HfTeSe4 (No. 10) was studied in r2SCAN+rVV10, where its density equals 6.43 g/cm3, its signed distance to the hull of all other phases (positive above) equals 31 meV/atom and its cohesive energy equals 4.09 eV per atom.

Cu2CdGeSeS3 (Cm) was studied in r2SCAN, where its density equals 4.92 g/cm3, its signed distance to the hull of all other phases (positive above) equals 14 meV/atom and its cohesive energy equals 3.51 eV per atom.

BaAg2F4 (Pnma) was studied in r2SCAN, where its density equals 6.31 g/cm3, its signed distance to the hull of all other phases (positive above) equals 72 meV/atom and its cohesive energy equals 4.00 eV per atom.

Within r2SCAN+rVV10, Rh2CuSn2 (Pmma) is found to have a density of 9.90 g/cm3, a signed distance to the hull of all other phases (positive above) of 29 meV/atom, a cohesive energy of 4.88 eV per atom and a DOS(EF) of 0.44 per eV per atom.